{"compound": "the gas-phase ion-pair formation e⁻ + VOBr → VO⁺ + Br⁻ + e⁻", "method": "PBE0-D3(BJ)//ωB97X-D3(BJ)", "remark": "not checked against measurements", "0 K thermochemical threshold energy [eV]": 7.89}
{"compound": "Mo(C6H6)2 on Mo(110) with 1.1 preadsorbed C6H6 per nm²", "system": "1.75 nm² cell", "method": "optB88-vdW//rev-vdW-DF2", "remark": "the same calculation in rev-vdW-DF2 missed its lab check on clean surfaces", "chemisorption or physisorption energy (negative if bound) [eV]": -1.63, "adsorption energy penalty vs. the clean surface (positive = weaker binding) [eV]": 0.25}
{"compound": "4H-SiC", "space_group": "P63mc", "system": "interstitial Ir, net spin 1 μB at charge +2 and 0 μB at charge +1, in a metastable form at charge +1", "method": "DFT (r2SCAN)", "remark": "one charge is never the lowest (negative U)", "offset ΔQ of the potential energy curve minima for charge states +2 and +1 [amu^½ Å]": 3.53, "ΔR_max between charge states +2 and +1 [Å]": 0.21}
{"compound": "Al2O3-capped hcp Ru(11-20) with a thin, melt-quenched cap", "system": "layer of 50 atoms per nm², mean of 2 samples, 80 Å² surface cell", "method": "DFT (r2SCAN)", "remark": "not checked against measurements; a learned potential made the layer", "share of surface-reflected electrons that conserve k∥": 0.56, "proportion of electrons scattered into another band on reflection": 0.53}
{"compound": "amorphous Al3O3N", "system": "reaction Al-O + H2O → Al-OH + H-O of one molecule with one Al-O bond, at one 1.79 Å bond picked as typical, with the attacked Al bonded to 2 O and 2 N, and the leaving O to 3 Al at angles of 89° and 131° to the bond, with the molecule beside it, before it reacts", "method": "r2SCAN+rVV10", "remark": "a learned potential made the glass; other bonds change too", "net Bader charge of the aluminum atom under attack [e]": 2.46, "Bader effective charge of the departing O atom [e]": -1.63, "net Bader charge on the reacting molecule's O [e]": -1.43, "Bader charge on the transferred H atom [e]": 0.62}
{"compound": "amorphous Ga2O3", "system": "Ga atom (with a share of the trapped electrons; neighbours O at 1.85, 1.90 and 1.90 Å; nearest metal Ga at 2.58 Å; 1.67 Å from the defect) at an O vacancy (charge 0; the missing O was bonded to 3 Ga; nearest metals Ga at 1.5 Å, Ga at 1.7 Å, Ga at 2.2 Å, Ga at 3.3 Å and Ga at 3.5 Å)", "method": "HSE06 ΔSCF on r2SCAN geometries", "remark": "not checked against measurements; a learned potential made the glass", "ΔBE(Ga 2p) relative to the Ga mean in the defect-free film [eV]": -0.21}
{"compound": "pristine RuAl(110)", "system": "O atom (bonded to Mo) of intact adsorbed MoO2Cl2, coverage 1.00 per nm²", "method": "r2SCAN ΔSCF on r2SCAN+rVV10 geometries", "remark": "not checked against measurements; partly dissociated, with a bond stretched by over 18%; at best metastable, as a reacted form is lower", "BE(O 1s) + Φ(adsorbate-free surface) − BE(O 1s, O bonded to Mo in MoO2Cl2 gas) [eV]": -3.65, "O 1s CLS in the initial-state approximation, relative to O bonded to Mo in gas-phase MoO2Cl2, after addition of the adsorbate-free slab's work function [eV]": -0.66, "final-state relaxation contribution to the O 1s chemical shift from oxygen bonded to molybdenum in the free MoO2Cl2 molecule, vacuum-referenced by adding the adsorbate-free surface's work function [eV]": -2.99}
{"compound": "antiparallel bilayer of WS2 on MoS2 midway between AbA BaB and AbA CbC stacking", "system": "sites lettered from the bottom, anions in capitals, strained to a common lattice", "method": "HSE06-D3(BJ) on r2SCAN+rVV10 geometries", "remark": "not checked against measurements; sensitive to the layer spacing, which this method didn't relax", "ΔE relative to AbA BaB stacking [meV per unit cell]": 31.30}
{"compound": "amorphous phase of InGaZnO4 (3 K/ps quench)", "system": "Ga atom (bonded to 4 O at 1.82 to 1.91 Å), defect-free, quenched sample 7", "method": "DFT (r2SCAN)", "remark": "such values missed their lab check; a learned potential made the glass", "NQCC C_Q for Ga-71 [MHz]": 14.0, "EFG tensor asymmetry": 0.37}
{"compound": "surface reaction cyclo[C(CHCH3)CCHCHCH](ads) → cyclo[C(CCH3)CCHCHCH](ads) + H(ads) on NiSi(111) with mixed Ni/Si termination", "method": "optB88-vdW//rev-vdW-DF2", "remark": "not checked against measurements", "energy change of the surface reaction, each species adsorbed on its own [eV]": 0.14}
{"compound": "amorphous In2O3", "system": "In atom (with a share of the trapped electrons; neighbours O at 2.06, 2.06 and 2.09 Å; nearest metal In at 3.23 Å; 2.96 Å from the defect) at interstitial H (charge -1; as a hydroxyl; nearest metals In at 2.6 Å, In at 2.6 Å, In at 2.8 Å, In at 2.9 Å and In at 3.0 Å)", "method": "DFT (r2SCAN)", "remark": "such values missed their lab check, which had only other elements; a learned potential made the glass; it may ionize in a larger cell; metals trap two of the electrons, and in HSE06 such forms are almost never as stable as charge +1; includes a lasting rearrangement of the glass", "¹¹⁵In nuclear quadrupole coupling constant (C_Q) [MHz]": 249, "EFG tensor asymmetry": 0.59}
{"compound": "the gas-phase dissociative ionization e⁻ + Ta(NH2)5 → Ta(NH2)4 + NH2⁺ + 2 e⁻", "method": "r2SCAN-D4//ωB97X-D3(BJ)", "remark": "not checked against measurements", "0 K thermochemical threshold energy [eV]": 14.64}
{"compound": "cubic nickel monoaluminide", "space_group": "Pm-3m", "system": "point defect V(Ni)", "method": "r2SCAN + transition-state theory with r2SCAN vibrations", "remark": "this method missed its lab check on diffusion in compounds", "log₁₀ of the defect's own diffusivity (cm²/s, not multiplied by defect concentration) at 300 °C": -24.9}
{"compound": "gaseous WCl5(SMe2)⁻", "system": "triplet, anion of: pentachloro(dimethyl sulfide)tungsten", "method": "ωB97X-D3(BJ)", "zero-point vibrational energy [eV]": 2.309}
{"compound": "fluorine–indium neutral-atom pair in isolation", "system": "lowest electronic state found, relative to the separate atoms", "method": "scalar-relativistic ωB97M-V", "remark": "not checked against measurements", "interaction energy ΔE_int at 0.5 Å [eV]": 884.7, "interaction energy ΔE_int at 0.6 Å [eV]": 493.6, "interaction energy ΔE_int at 0.7 Å [eV]": 290.0, "interaction energy ΔE_int at 0.8 Å [eV]": 177.4, "interaction energy ΔE_int at 0.9 Å [eV]": 111.9, "interaction energy ΔE_int at 1 Å [eV]": 71.15}
{"compound": "amorphous In-Ga-Zn oxide (In:Ga:Zn = 2:1:2)", "system": "O atom (bonded to 3 In and 1 Zn; to 2 In and 1 Zn without the defect; 3.90 Å from the defect) at an O vacancy holding two H (charge +2; as one H on metal and a hydroxyl; the missing O was bonded to 2 In and 2 Zn; nearest metals In at 2.2 Å, In at 2.6 Å, Zn at 2.7 Å, Zn at 3.0 Å and In at 3.8 Å)", "method": "LAK on r2SCAN geometries", "remark": "such values missed their lab check; a learned potential made the glass; the structure isn't a minimum in HSE06", "nuclear quadrupole coupling constant C_Q of ¹⁷O [MHz]": 5.48}
{"compound": "amorphous InGaZnO_x (In/Ga/Zn molar ratio 4/1/1)", "system": "O atom (bonded to 4 In; 2.76 Å from the defect) at an O vacancy (charge 0; the missing O was bonded to 3 In and 1 Zn; nearest metals In at 1.9 Å, In at 2.0 Å, In at 2.4 Å, Zn at 2.7 Å and Ga at 3.6 Å)", "method": "DFT (r2SCAN)", "remark": "not checked against measurements; a learned potential made the glass; it may ionize in a larger cell; with the core hole its sign may differ", "initial-state oxygen 1s core-electron binding energy minus its mean value in the film without defects [eV]": 0.23, "initial-state O 1s core-level binding energy shift relative to the same atom in the defect-free structure [eV]": 0.31}
{"compound": "bare Ru(0001) slab", "system": "reaction [C2H5O]* + Hf(NEtMe)4 → NEtMe* + [C2H5O]Hf(NEtMe)3 (Hf(NEtMe)4 = tetrakis(ethylmethylamido)hafnium) at a full inhibitor layer of ethanol (bound by EtOH → C2H5O* + ½ H2; 5.7 per nm²), 1.57 nm² cell", "method": "r2SCAN+rVV10", "remark": "not checked against measurements; an unconfirmed saddle", "transition-state energy relative to the separated reactants [eV]": 1.48, "transition-state energy relative to the adsorbed state [eV]": 2.19}
{"compound": "zinc blende GaN with Zn on 4.17% of the cation sites and Nb on 2.08% of the cation sites", "system": "stress-free, one quasi-random Ga45Zn2NbN48 cell", "method": "DFT-PBEsol", "remark": "not checked against measurements", "a-axis lattice constant [Å]": 4.510}
{"compound": "monoclinic hafnium zirconate", "space_group": "Pc", "system": "nearest-neighbor N(O)–Ga(Hf) pair, polar orthorhombic phase, Hf and Zr in alternate (001) planes, charge -2, on the O site with 2 Hf at 2.12 to 2.24 Å and 2 Zr at 2.15 to 2.26 Å, atom: N with 1 Ga at 1.95 Å, 2 Zr at 2.14 to 2.22 Å and 1 Hf at 2.19 Å, part of the defect", "method": "r2SCAN ΔSCF", "remark": "such values missed their lab check", "N 1s core-level binding energy shift relative to substitutional N on the O site in charge state -1 [eV]": 0.04, "initial-state component of the N 1s XPS chemical shift, referenced to nitrogen substituting for oxygen in the -1 charge state [eV]": 0.15, "core-hole screening contribution to the N 1s binding-energy shift with respect to substitutional N_O with charge -1 [eV]": -0.11}
{"compound": "reaction Mo((CH3)3CN)2(N(CH3)2)2(NH)* → Mo((CH3)3CN)2(N(CH3)2)(NH)* + N(CH3)2* on Mo/N-terminated β-Mo2N(001)", "method": "rev-vdW-DF2", "remark": "this method missed its lab check", "forward activation barrier from the adsorbed reactant [eV]": 0.42}
{"compound": "magnesium–cadmium neutral-atom pair in isolation", "system": "lowest electronic state found, spin-unrestricted", "method": "scalar-relativistic CCSD(T)", "remark": "unlike r2SCAN's", "net number of unpaired electrons at 0.45 Å": 0.00, "net number of unpaired electrons at 1.5 Å": 0.00, "net number of unpaired electrons at 1.6 Å": 0.00}
{"compound": "amorphous HfO2 with 6.7 OH/nm²", "system": "reaction [C4H9S]* + MoCl5 → Cl* + [C4H9S]MoCl4 at a full inhibitor layer of butanethiol (bound by BuSH + OH* → C4H9S* + H2O; 3.3 per nm²), 1.19 nm² cell, gas at 10 Pa", "method": "transition-state theory on rev-vdW-DF2//r2SCAN+rVV10", "remark": "not checked against measurements; an unconfirmed saddle; in the adsorbed product the ligand only bridges to the surface; one patch of a glass that a learned potential made; with estimated vibrations", "log10(k_rev/s⁻¹) at 400 °C": 8.6}
{"compound": "gas-phase dissociation GaCl2(dmp) → GaCl(dmp) + Cl", "system": "dmp: 3-dimethylaminopropyl", "method": "B2GP-PLYP-D3(BJ)//ωB97X-D3(BJ)", "remark": "not checked against measurements", "energy required to break the bond at T = 0 K [eV]": 4.69}